MoFe3 in Fm-3m | r²SCAN | CIELAB lightness: 80 | a* (CIELAB colour): 0.00 | colour coordinate b*: 2 | CIELAB chroma C*: 2
Y4IrGe3 in Pmm2 | r²SCAN | CIELAB lightness: 73 | a* (CIELAB colour): 4 | colour coordinate b*: 4 | CIELAB chroma C*: 6
Sr3Pt4Al4 in I-43m | r²SCAN | CIELAB lightness: 83 | a* (CIELAB colour): -9 | colour coordinate b*: 13 | CIELAB chroma C*: 15
La2YMg9 in R-3m | r²SCAN | CIELAB lightness: 84 | a* (CIELAB colour): 0.00 | colour coordinate b*: 4 | CIELAB chroma C*: 4